DFT results

ωB97M-V//r²SCAN+rVV10 gives trimethylaluminium adsorbed on OH-terminated amorphous SiO2 (4.1 OH nm⁻²) (1.45 nm² cell) (remark: not checked against measurements; one patch of a glass that a learned potential made; the slab has a lower form) a molecular adsorption energy (negative if bound) of -1.09 eV.